Computed values

With ωB97X-D3(BJ), we obtain for gaseous W(CO)4(NMe3)⁺ (doublet, rearranged, cation of: tetracarbonyl(trimethylamine)tungsten) a Hirshfeld charge on the W atom of 0.23 e and a Hirshfeld spin population on the W atom of 0.60.